wurtzite-stannite Ag2HgGeS4 was studied in a fit to the RPA's screening (on r2SCAN's bands), where its screening wavenumber equals 1.24 Å⁻¹. Within r²SCAN, SnGe2Si (I-42d, No. 122) is found to have a phononic thermal conductivity κph parallel to the crystallographic a axis at room temperature from the BTE at the r2SCAN level of 30.49 W/m-K, a κL along b at room temperature (r2SCAN, phonon BTE) of 30.49 W/m-K, a lattice thermal conductivity along the c axis at room temperature (BTE, r2SCAN) of 26.14 W/m-K, a thermal-conductivity-weighted median phonon mean free path at room temperature from r2SCAN BTE calculations of 413.3 nm, a κL (avg., isotopically pure, 300 K, r2SCAN-BTE) of 33.28 W/m-K and a four-phonon scattering rate of heat-carrying phonons normalized to their total rate at room temperature (Boltzmann equation, r2SCAN functional) of 8.7 %. Within r²SCAN, Li4Th3Si4 (Immm) is found to have a net magnetization of 0.00 μB/atom. Within the Boltzmann equation for a metal (on r2SCAN's electron-phonon coupling, with PBEsol's spin-orbit correction), Zr2SnSi3 (Pmmn) is found to have an electron mean free path λ at room temperature (r2SCAN, with any SOC correction) of 10.2 nm, a resistivity due to phonon scattering at room temperature, calculated with the r2SCAN functional and any correction for spin-orbit interaction of 28.62 micro-ohm cm, a r2SCAN resistivity of a square wire of width 8 nm at room temperature, including any spin-orbit correction of 44.7 micro-ohm cm, a r2SCAN Drude scattering time τ of electrons at room temperature, including any SOC correction of 15.5 fs, a resistivity anisotropy ρ_max/ρ_min of 4.23 and a lowest principal resistivity ρ_min at room temperature (phonon scattering only) of 20.38 micro-ohm cm.